DFT results

Compound	Symmetry	Functional	Calculated smallest direct gap [eV]	Mass density [g cm⁻³]
ordered Mg0.5Cd0.5S	P4_12_12	HSE06	3.35	3.31